DFT results

## wurtzite aluminum nitride, aluminum-site platinum (Pt_Al), charge +2, spin 1/2, about Cs symmetry, nucleus: Al with 4 N at 1.85 to 1.94 Å, 2.97 Å from the atom with the most spin, mean of 2 alike
r2SCAN on HSE06 geometries results
remark: the isotropic part lacks core polarization
isotropic ²⁷Al hyperfine coupling a: -5.20 MHz
axial ²⁷Al hyperfine coupling b (A∥ = a + 2b): 0.41 MHz

## α-alumina (R-3c), vacancy–zinc defect pair (V_O–Zn_Al), charge +2, spin 1/2, about C1 symmetry, nucleus: Al with 6 O at 1.84 to 2.00 Å, 1.87 Å from the atom with the most spin
PBEsol on HSE06 geometries results
remark: the isotropic part lacks core polarization
isotropic ²⁷Al hyperfine coupling a: -8.18 MHz
axial ²⁷Al hyperfine coupling b (A∥ = a + 2b): -0.42 MHz